Al2Cu2SeSTe2 (space group C2, monoclinic)
functional: vdW-DF2
electron effective mass: 0.11 electron masses

SnSr6O8 (space group Fm-3m, cubic)
functional: mTASK
electron effective mass: 0.51 electron masses